mBJ run on AgAlCd₂Se₄ in Cm finished: electron effective mass = 0.21 m₀
rMS-RPBEl run on Cu₂EuSi₂ in I4/mmm, under an applied pressure of 16 GPa finished: density of states within about 0.2 eV of the Fermi energy = 1.092 states/eV per atom, electron spin polarization in an energy window around E_F = 75.48 %, maximum spin magnetic moment on a single atom = 6.390 μB
SOGGA11-X run on antiperovskite OSnSr₃, strained +4.5% in shear between [110] and [001] finished: calculated minimum direct band gap = 1.463 eV, energy difference ΔE with respect to the unstrained lattice = 7.098 meV per atom, tangential stress = 1.556 GPa
GW (G₀W₀@HSE06) run on Al₂RuTi in F4̄3m, +2.25% (111) biaxial strain finished: calculated E_g = 0.34 eV